Computed values

| formula | space group | system | method | remark | 300 K Seebeck coefficient when doped to 1e+18 carriers per cubic centimeter [μV/K] | 300 K Seebeck coefficient when doped to 1e+19 carriers per cubic centimeter [μV/K] | 300 K Seebeck coefficient when doped to 1e+20 carriers per cubic centimeter [μV/K] | 300 K Seebeck coefficient when doped to 1e+21 carriers per cubic centimeter [μV/K] |
|---|---|---|---|---|---|---|---|---|
| cesium octafluororhenate(VII) (CsReF8) | P4/nmm, no. 129 | n-type carriers | r2SCAN + SOC | The electrons are so heavy that they may hop rather than move in bands, which the calculation assumes | -800 | -602 | -403 | -198 |